When Ca4RuN4 (space group P-1) is calculated with r2SCAN, the shear modulus is 51 GPa and the Young's modulus is 130 GPa.